Simulation summary

1. fluorinated α-Al2O3(0001) with 10.2×10¹⁴ F/cm², ligand transfer F* + SiCl4 → Cl* + SiFCl3, which hands Cl to a top Al atom (originally bonded to 2 O and 2 F; already with 1 Cl in place of as many F), cell area 1.37 nm²: r²SCAN+rVV10 (remark: the starting surface has a lower form) Bader charge of the reacting Al atom at the transition state 2.54 e, Bader charge of the reacting F atom at the transition state -0.91 e, Bader charge of the reacting Si atom at the transition state 2.97 e, Bader charge of the reacting Cl atom at the transition state -0.74 e
2. NbAl3 (I4/mmm), Rh migration by the vacancy mechanism, on Al's site, paired with a vacancy of Al: RPBE on r²SCAN geometries (remark: not checked against measurements) solute-vacancy binding energy (positive if they attract) -0.24 eV
3. fragmentation of adsorbed Ti(CH3)Cl3 into adsorbed Ti(CH2)Cl3 and one hydrogen adatom on the Si-terminated (111) face of C54 TiSi2 precovered with iodine at an areal density of 5.9 atoms/nm², A = 1.36 nm²: rev-vdW-DF2 (remark: the layer has a lower arrangement that the search missed; the surface itself rearranges) C-H distance in the transition state (breaking bond) 1.66 Å, magnitude of the transition state's imaginary frequency (rigid slab) 786 cm-1, net Bader charge on the adsorbate in the transition state -0.90 e, zero-point correction to the forward barrier -0.15 eV
4. gas-phase dissociative attachment (e + SiH(NiPr2) → NiPr2⁻ + SiH): CCSD(T)//ωB97X-D3(BJ) (remark: not checked against measurements) thermochemical threshold energy at 0 K 3.24 eV
5. individual Ru adatom on Au(111) at +3% (tensile) in-plane biaxial strain: r²SCAN+rVV10 (remark: not checked against measurements; the adatom is metastable, as it's lower once it enters or rearranges the surface) hopping diffusion barrier in the easiest direction 0.114 eV
6. SiO2/4H-SiC(11-20) interface, C atom (bonded to 4 Si at 1.88 Å; 3.1 Å from the defect's centre; 3.7 Å into the 4H-SiC from the interface) at a C vacancy (charge 0; 6.9 Å into the 4H-SiC from the interface) in a stack: HSE06 ΔSCF (remark: atoms' shifts narrowly missed their lab check; one small model of the interface) core-level C 1s binding-energy shift (relative to the mean line inside the 4H-SiC without the defect) -0.03 eV
7. bare TiN(100) surface, ordered monolayer of the alcohol C10H5F17O (R-OH → RO* + ½ H2, R = 1H,1H,2H,2H-perfluorodecyl): optB88-vdW on rev-vdW-DF2 geometries (remark: not checked against measurements; a small difference, which magnifies errors) reaction energy per added molecule (on going from 2.80 to 3.20 per nm², negative if favourable) -3.1 eV, reaction energy per added molecule (on going from 3.20 to 3.74 per nm², negative if favourable) -2.7 eV
8. DB_In (back bonds to 2 As + 1 O) near the HfO2/InAs interface on the In-terminated (001) face of InAs, 0.3 Å into the InAs from interface 1, the upper cation-terminated (001) face of InAs against HfO2, total charge 0, reaction: among the atoms of In• + HF, a step that breaks As-In and F-H and forms As-H: RPBE + transition-state theory with a kT/h prefactor (remark: one path at one site in one model; a more direct path may be much lower; not checked against measurements) log10 of the zero-point-corrected forward rate per second (at 125 °C) 8.9, log10 of the zero-point-corrected forward rate per second (at 400 °C) 10.8, log10 of the zero-point-corrected reverse rate per second (at 125 °C) 4.4, log10 of the zero-point-corrected reverse rate per second (at 400 °C) 8.1
9. SiH4* → SiH3* + H* step on Si-terminated t-MoSi2(112) at a CO precoverage of 9.7 nm⁻², A = 1.24 nm²: RPBE//rev-vdW-DF2 (remark: the layer has a lower arrangement that the search missed; the surface itself rearranges; may include a further rebuilding of the surface; the top lies below the separated reactants or products) energy of the transition state relative to the gas-phase reactant 1.69 eV
10. amorphous LaAlO3 network, one Kr atom, at one cell's bottleneck, in a ring of 2 Al, 2 La and 4 O atoms, centred 2.11 Å from the nearest atom of the undisturbed glass, closest contact Kr to O 2.54 Å: rev-vdW-DF2 on r²SCAN+rVV10 geometries (remark: not checked against measurements; a learned potential made the glass; bonds of the glass change; a lower path may be missing) barrier to permeation (highest point of the easiest path through the glass, relative to the free gas) 4.49 eV
11. CH3CH2O coadsorbed with acac on Mo(110) (acac preadsorbed at 2.3 nm⁻²), 1.75 nm² cell, acac: acetylacetonate: rev-vdW-DF2 (remark: the layer has a lower arrangement that the search missed) net Bader charge on the adsorbate -0.63 e, work function change on adsorption -0.27 eV, highest harmonic wavenumber of the adsorbate 3015 cm-1
12. wurtzite GaN (P63mc), B on Ga's site next to Mn on Ga's site, charge +2, spin 1, about Cs symmetry, nucleus: B with 3 N at 1.53 Å, part of the defect, 3.64 Å from the atom with the most spin: hybrid DFT (HSE06) quadrupole coupling eQVzz/h of ¹¹B 3.64 MHz, field-gradient asymmetry η 0.00, net spin on the atom (in its Voronoi cell) 0.002 electrons, net p spin on the atom (in its PAW sphere) 0.001 electrons